Simulation summary

According to SevenNet-l3i5 (machine-learned potential), orthorhombic Sr$_2$HfTiO$_6$ [Amm2, no. 38] (remark: without LO-TO splitting) has a highest zone-center phonon frequency of 740 cm⁻¹.
At the SevenNet-l3i5 (machine-learned potential) level, Cd₄SSeTe₂ [P4/mmm] (remark: without LO-TO splitting) shows a highest zone-center phonon frequency of 186 cm⁻¹.
At the PET-MAD-S 1.6 (machine-learned potential) level, orthorhombic Ca$_3$PSb [Pmm2, no. 25] (-2.25% biaxial strain in the (010) plane) (remark: without LO-TO splitting) shows a highest zone-center phonon frequency of 283 cm⁻¹.
At the Stillinger-Weber (force field) level, rhombohedral ZnHgTe$_2$ [R3m, no. 160] (-1% biaxial strain in the (0001) plane) (remark: without LO-TO splitting) shows a highest zone-center phonon frequency of 268 cm⁻¹.